{"formula": "dangling bond on a Ga atom bonded to three As, with Cl added, near the interface of HfO₂ on GaAs(110)", "case": "0.9 Å into the GaAs from interface 2, the lower (110) face of GaAs against HfO2", "xc": "DFT-HSE06", "remark": "one site in one model; the site was built around H, so may be tight; a lower structure may be missing; the passivant also bonds to other atoms; not checked against measurements", "dissociation energy for release of a free Cl atom, defect charge q = 0 in both initial and final states [eV]": 3.60, "binding energy relative to an isolated Cl atom (positive if bound) with the Fermi level at the valence band maximum of GaAs [eV]": 2.48, "binding energy with respect to free atomic chlorine for a mid-gap Fermi level in GaAs (positive means favourable) [eV]": 3.10, "energy gain on capture of a neutral Cl atom from vacuum (Fermi level at the GaAs conduction-band minimum, positive if exothermic) [eV]": 3.48}